Calculations on non-polar orthorhombic (Pbcn) Hf0.5Zr0.5O2 with V on 6.25% of the cation sites and N on 3.12% of the anion sites (stress-free, one quasi-random Hf15Zr15V2O62N2 cell) with r2SCAN+rVV10 yield an average QTAIM atomic charge of V of 2.24 e, an average QTAIM atomic charge of Hf of 2.73 e, an average QTAIM atomic charge of Zr of 2.70 e, an average QTAIM atomic charge of O of -1.34 e and an average QTAIM atomic charge of N of -1.26 e.